DFT results

Ga₅ScCa₄O₁₃ (I4̄) | r²SCAN (remark: doubtful: the cells may differ in a second way, such as a distortion that only some of them made, so their differences needn't come from the stated change) | volumetric mass density 3.589 g cm⁻³ | unit-cell edge length a 8.899 angstrom | cell length c 8.902 angstrom
Zn₂CdMgTeSe₃ (Cm), shear strain of +0.75% between the [010] and [001] directions | PBEsol+D3(BJ) | calculated energy band gap 1.08 eV
InZn₃ScO₆ (R3m), under an applied pressure of 4 GPa | r²SCAN | lowest optical phonon frequency at Γ (imaginary shown as negative) 54.87 cm-1 | mean high-frequency relative permittivity 4.147 | long-wavelength index of refraction (isotropic average) 2.036
PtPd (P-6m2) | EAM (force field) | mean atomic volume 14.9 Å³ per atom
GaIn3BAs5 (Cm) | MACE-MPA-0 (machine-learned potential) | bulk modulus K 59 GPa
PdTl₂ClBr₃ (Amm2) | GGA-PBEsol | harmonic mean of the directional hole effective masses 0.458 m_0 | G_VRH 8.11 GPa | Hill-averaged Young's modulus 20.89 GPa | Poisson's ratio ν_H in the Hill approximation 0.288 | longitudinal sound velocity v_l (polycrystalline) 2.157 km s⁻¹ | v_t (polycrystal) 1.177 km s⁻¹
KGaGeSe3S (P1) | r²SCAN | E_form -0.79 eV per atom
AlAs (P42/mnm) | evGW@r2SCAN | calculated energy band gap 2.32 eV; vs expt.: AlAs (zincblende, F-43m): band gap 2.23 eV (0 K)
Y₃SbBi₂ (P3̄m1) | GGA-PBEsol | calculated energy band gap 0.00 eV
MgY2InO (P4/mmm) | r2SCAN+rVV10 (remark: doubtful: it includes the strain energy of another functional's geometry) | mixing energy relative to MgY₃O and MgIn₃O in the Pm3̄m structure -240.3 meV atom⁻¹
BSeF (Amm2) | rVV10 | lowest optical phonon frequency at Γ (imaginary shown as negative) 71.45 cm-1
Mn₂CuAgO₄ (P6̄m2) | GGA-PBEsol (remark: not the ground state) | mean atomic volume 11.6 Å³ per atom